PBEsol run on Pd₃RhNi₄As₂P₂ [I4mm, No. 107] finished: isotropic aggregate VP = 4.930 km/s, transverse acoustic velocity vT in polycrystalline form = 1.664 km/s, elastic Debye temperature θD = 240.2 K
PBEsol run on Ag₄Cl₂IBr [I4̄, No. 82] finished: isotropic aggregate VP = 2.834 km/s, transverse acoustic velocity vT in polycrystalline form = 0.853 km/s, elastic Debye temperature θD = 95.07 K
r²SCAN run on InFe3Ir4O14 [R-3m] (remark: not the ground state; doubtful) finished: isotropic aggregate VP = 6.041 km/s, transverse acoustic velocity vT in polycrystalline form = 3.083 km/s, elastic Debye temperature θD = 467.2 K
PBEsol run on Pd₂Ni [C2/m, No. 12] finished: isotropic aggregate VP = 4.947 km/s, transverse acoustic velocity vT in polycrystalline form = 2.188 km/s, elastic Debye temperature θD = 309.9 K
PBEsol run on Sc4Cu4Al4In3Sn [Immm] finished: isotropic aggregate VP = 5.281 km/s, transverse acoustic velocity vT in polycrystalline form = 3.063 km/s, elastic Debye temperature θD = 390.4 K
PBEsol run on Ti₆V₆MnCu₂ [Fmmm, No. 69] finished: isotropic aggregate VP = 6.078 km/s, transverse acoustic velocity vT in polycrystalline form = 2.871 km/s, elastic Debye temperature θD = 401.0 K
SevenNet-l3i5 (machine-learned potential) run on Zr4CuSe4S4 [F-43m] finished: isotropic aggregate VP = 4.342 km/s, transverse acoustic velocity vT in polycrystalline form = 2.241 km/s, elastic Debye temperature θD = 262.8 K
SevenNet-0 (machine-learned potential) run on Ta₃Zn₂N [P4₁32, No. 213] finished: isotropic aggregate VP = 4.825 km/s, transverse acoustic velocity vT in polycrystalline form = 2.304 km/s, elastic Debye temperature θD = 318.8 K